Calculated properties

Pnma GeSe(001) on P31c Si3N4(10-10) by r2SCAN+rVV10 → separation work 0.929 J/m2, shortest interfacial contact distance 1.86 Å, dipole-induced potential shift at the interface -0.894 eV
orthorhombic Sc2Se3(001)/cubic Si(110) heterointerface by r2SCAN+rVV10 with HSE06 band edges → E_v(Sc2Se3) - E_v(Si) -0.716 eV, E_c(Sc2Se3) - E_c(Si) -0.583 eV
tetragonal LaCuOS(102) on a tetragonal CuInSe2(110) substrate by r2SCAN+rVV10 → separation work 0.793 J/m2, shortest interfacial contact distance 2.03 Å, dipole-induced potential shift at the interface -1.09 eV
R3m GeTe(11-20) on Pn-3m Cu2O(110) by r2SCAN+rVV10 with HSE06 band edges → E_v(GeTe) - E_v(Cu2O) 0.504 eV, E_c(GeTe) - E_c(Cu2O) -0.743 eV
orthorhombic Mo2C(010) on a tetragonal Ag4SiO4(110) substrate by r2SCAN+rVV10 (remark: this method failed a lab check: work of separation) → separation work 2.88 J/m2
Lu electrode on SiO2 by r2SCAN with HSE06 band edges (remark: a learned potential made the glass; doubtful) → p-type SBH 5.94 eV
Hf/InAs(001) contact by r2SCAN with HSE06 band edges (remark: this method failed a lab check: a barrier's change between two contacts on one III–V crystal; this method failed a lab check: a barrier's change between two nitrides or other such compounds on Si or Ge) → n-type SBH -0.452 eV, p-type SBH 0.701 eV
body-centered tetragonal In(001) on a tetragonal AgIn5Se8(001) substrate by r2SCAN+rVV10 → shortest interfacial contact distance 2.78 Å, dipole-induced potential shift at the interface -0.661 eV
LaScO3/SrHfO3 on KNbO3(001) by a dielectric-dependent hybrid+SOC → E_v(LaScO3) - E_v(SrHfO3) 0.541 eV, theoretical E_g(LaScO3) 6.20 eV, theoretical E_g(SrHfO3) 6.32 eV
orthorhombic YF3(010) on an orthorhombic Rb2P3(111) substrate by r2SCAN+rVV10 → separation work 0.303 J/m2, shortest interfacial contact distance 2.75 Å, dipole-induced potential shift at the interface 0.867 eV
orthorhombic Bi2TeO6(110)/rhombohedral MgAl2Se4(0001) heterointerface by r2SCAN+rVV10 with HSE06 band edges → E_v(Bi2TeO6) - E_v(MgAl2Se4) -1.53 eV, E_c(Bi2TeO6) - E_c(MgAl2Se4) -0.523 eV
film of bcc Ta(100) on tetragonal CaO2(001) by r2SCAN+rVV10 with HSE06 band edges (remark: this method failed a lab check: a barrier's change between two metals on one substrate) → n-type SBH 4.78 eV, p-type SBH 0.326 eV
P63/mmc MoTe2(0001) on R-3m BaGeF6(11-20) by r2SCAN+rVV10 with HSE06 band edges → E_v(MoTe2) - E_v(BaGeF6) 5.52 eV, E_c(MoTe2) - E_c(BaGeF6) -1.83 eV
zircon-type TaBO4(110) on a tetragonal SnO2(100) substrate by r2SCAN+rVV10 → separation work 2.15 J/m2, shortest interfacial contact distance 1.90 Å, dipole-induced potential shift at the interface 0.367 eV
P63/mmc NiSb(10-10) on P42/nmc ZrO2(001) by r2SCAN+rVV10 with HSE06 band edges (remark: this method failed a lab check: a barrier's change between two metals on one substrate) → n-type SBH 1.38 eV, p-type SBH 4.31 eV
amorphous P0.5Si0.5O1.64N0.41 on GaN by r2SCAN meta-GGA (remark: a learned potential made the glass) → insulator mass density ρ 2.20 g/cm³, high-frequency dielectric constant of the insulator 2.32
hexagonal CuAlO2(11-20) on a tetragonal SnO2(101) substrate by r2SCAN+rVV10 → separation work 1.88 J/m2, shortest interfacial contact distance 1.76 Å, dipole-induced potential shift at the interface -1.07 eV
hexagonal Al5C3N(0001)/tetragonal CuInSe2(101) heterointerface by r2SCAN+rVV10 with HSE06 band edges → E_v(Al5C3N) - E_v(CuInSe2) 0.0204 eV, E_c(Al5C3N) - E_c(CuInSe2) 1.58 eV
hexagonal Zr(10-11) on a chalcopyrite AgInTe2(110) substrate by r2SCAN+rVV10 → shortest interfacial contact distance 2.82 Å, dipole-induced potential shift at the interface -0.598 eV
cubic CdTe(111)B/α-B6O(0001) heterointerface by r2SCAN+rVV10 with HSE06 band edges → E_v(CdTe) - E_v(B6O) 2.17 eV, E_c(CdTe) - E_c(B6O) 0.659 eV
cubic SrZrO3(110) on a tetragonal MgF2(110) substrate, fit 3 by r2SCAN+rVV10 → separation work 1.56 J/m2, shortest interfacial contact distance 1.96 Å, dipole-induced potential shift at the interface -1.23 eV
film of cubic TiN(100) on cubic ZnS(110) by r2SCAN+rVV10 with HSE06 band edges (remark: this method failed a lab check: a barrier's change between two metals on one substrate) → n-type SBH 0.694 eV, p-type SBH 2.71 eV
orthorhombic Zr2Se(010) on a trigonal ZrSe2(0001) substrate by r2SCAN+rVV10 (remark: this method failed a lab check: work of separation) → separation work 1.61 J/m2
R3c BiFeO3(11-20) on Pm-3m PbTiO3(110) by r2SCAN+rVV10 → separation work 2.58 J/m2, shortest interfacial contact distance 1.92 Å, dipole-induced potential shift at the interface 0.405 eV
film of hexagonal Hf(0001) on rhombohedral YOF(0001) by r2SCAN+rVV10 with HSE06 band edges (remark: this method failed a lab check: a barrier's change between two metals on one substrate) → n-type SBH 1.68 eV, p-type SBH 4.98 eV
monoclinic NbSe3(001) on a rhombohedral RbNdS2(0001) substrate, fit 2 by r2SCAN+rVV10 (remark: this method failed a lab check: work of separation) → separation work 0.322 J/m2
Zn(0001) contact to monolayer MoTe2 by r2SCAN+rVV10 → unrelaxed W_sep 0.486 J/m2, out-of-plane spacing between the 2D layer and the electrode 3.32 Å, work function Φ of the contact 4.25 eV, vacuum level shift on adding the 2D layer -0.0716 eV
trigonal CaMg2Bi2(0001)/hexagonal CaAgP(10-10) heterointerface by r2SCAN+rVV10 with HSE06 band edges → E_v(CaMg2Bi2) - E_v(CaAgP) 0.166 eV, E_c(CaMg2Bi2) - E_c(CaAgP) 0.594 eV
L12 HfIr3(110) on a cubic LaN(100) substrate, fit 2 by r2SCAN+rVV10 (remark: this method failed a lab check: work of separation) → separation work 3.51 J/m2
tetragonal Sn(100) on an orthorhombic Ba2ZnAs2(010) substrate by r2SCAN+rVV10 (remark: this method failed a lab check: work of separation) → separation work 0.942 J/m2
orthorhombic GdAlO3(001) on a cubic InAs(110) substrate by r2SCAN+rVV10 → separation work 0.872 J/m2, shortest interfacial contact distance 2.16 Å, dipole-induced potential shift at the interface -0.240 eV
monoclinic HfZrO4(001) [ferroelectric hafnia (100)]/tetragonal BaWO4(101) heterointerface by r2SCAN+rVV10 with HSE06 band edges → E_v(HfZrO4) - E_v(BaWO4) -0.453 eV, E_c(HfZrO4) - E_c(BaWO4) -0.949 eV